Computed values

With DFT-r2SCAN, we obtain for orthorhombic Hf3CO4 [Pnma] a formation energy of -2.85 eV per atom.
Calculations on K2Ta2MoTeO12 [C2] with DFT-HSE06 yield a formation energy of -2.18 eV per atom.
Calculations on NaSiTe2 [P21] with r2SCAN+rVV10 yield a formation energy of -0.46 eV per atom.
Calculations on Ca13Pb2Ti15Tc2O48 [P1] with DFT-r2SCAN yield a formation energy of -3.17 eV per atom.